Computed values

| Compound | Symmetry | Case | Theory | Average displacement of first-nearest-neighbor atoms away from the defect site [Å] | Largest displacement magnitude among host-lattice atoms [Å] |
|---|---|---|---|---|---|
| HfMoN2 | P-6m2 | neutral hafnium vacancy, supercell of 32 atoms | r2SCAN | 0.063 | 0.685 |
| MgTi2C | P63/mmc | neutral Ti vacancy, 32-atom cell | r2SCAN | 0.087 | 0.117 |
| Hf4SSe6Te | P3m1 | neutral selenium vacancy (site 1 of 6), supercell of 36 atoms | r2SCAN+D3(BJ) | 0.369 | 0.390 |
| Au7AgGa2Sb2 | I4/mmm | neutral gold vacancy (12-fold site), supercell of 24 atoms | r2SCAN | -0.032 | 0.054 |
| MnFe2PtNi12 | I4/mmm | neutral antisite manganese on the nickel sublattice (next to 4 Fe and 8 Ni), supercell of 32 atoms | r2SCAN | 0.033 | 0.073 |
| B2 YAg | - | neutral antisite yttrium on the silver sublattice, supercell of 32 atoms | r2SCAN | 0.147 | 0.180 |
| Al2S2Se | I41md | neutral S vacancy, 40-atom cell | HSE06 | -0.206 | 0.362 |
| Cd7ZnSe5Te3 | P3m1 | neutral tellurium vacancy (site 3 of 3), supercell of 48 atoms | r2SCAN | -0.396 | 0.710 |
| Sc2BiSbTe6 | Cm | neutral scandium vacancy (site 1 of 2), supercell of 30 atoms | r2SCAN+D3(BJ) | -0.040 | 0.105 |
| TaNbSn | I4mm | neutral tantalum vacancy, supercell of 27 atoms | r2SCAN | -0.005 | 0.083 |
| AgAlSe2 | P-4m2 | neutral Se vacancy, 32-atom cell | HSE06 | -0.831 | 1.926 |
| NbCr4Ga | F-43m | neutral niobium vacancy, supercell of 24 atoms | r2SCAN | -0.020 | 0.037 |
| TaNbRu4Co2 | P4/mmm | neutral antisite tantalum on the niobium sublattice, supercell of 32 atoms | r2SCAN | -0.002 | 0.005 |
| TiW2MoAl12 | Pmm2 | neutral tungsten vacancy (site 2 of 2), supercell of 32 atoms | r2SCAN | -0.026 | 0.150 |
| Sr2ScAu4Ga3 | P-4m2 | neutral antisite gold on the gallium sublattice (5-fold site), supercell of 30 atoms | r2SCAN | 0.194 | 0.227 |
| LaOH | F-43m | neutral oxygen vacancy, supercell of 24 atoms | r2SCAN | 0.087 | 0.087 |